Calculations on Ce on Zn's site in wurtzite ZnO (space group P63mc) (charge +2) with PBEsol yield a distance from Ce to O (the 3 nearest O) of 2.12 Å, a stretching force constant between Ce and O (the 3 nearest O) of 10.3 eV/Å², a distance from Ce to O (the 4th nearest O) of 2.18 Å and a stretching force constant between Ce and O (the 4th nearest O) of 7.6 eV/Å².